Simulation summary

At the r2SCAN+D3(BJ)-ATM level, Ti5MoAu2 (P-4m2) shows a density of states within about 0.2 eV of the Fermi energy of 0.742 states/eV per atom.